zincite (zinc oxide) by G0W0 from r2SCAN (with r2SCAN's spin-orbit coupling added) -> lowest direct bandgap relative to the fundamental bandgap (one-shot GW with spin-orbit interaction) 0.00 eV